Calculations on a surface Ti atom (bonded to 5 O, and to F of the adsorbate; 1.5 Å below the adsorbate-free surface's top heavy atom) beside reacted HF (split into F (on Ti) and H (on O)) on hydroxylated (001) surface of anatase TiO₂ with 4.7 terminal OH groups per nm² (0.78 nm⁻² coverage) with HSE06 ΔSCF on r2SCAN+rVV10 geometries (remark: its lab check passed, but had no case like this; the real surface's full reconstruction is left out; other products may be lower; less sure for a transition metal in a compound) yield a Ti 2p3/2 binding energy shift relative to the substrate peak of -0.10 eV. Calculations on a surface Ti atom (bonded to 5 N, and to Cl of the adsorbate; 0.1 Å below the adsorbate-free surface's top heavy atom; one of 3 alike) beside reacted PCl3 (split into Cl2P (on Ti) and Cl (on Ti)) on bare (100) face of TiN (0.86 nm⁻² coverage) with RPBE ΔSCF on r2SCAN+rVV10 geometries (remark: its lab check passed, but had no case like this; other products may be lower) yield a Ti 2p3/2 binding energy shift relative to the substrate peak of 0.18 eV.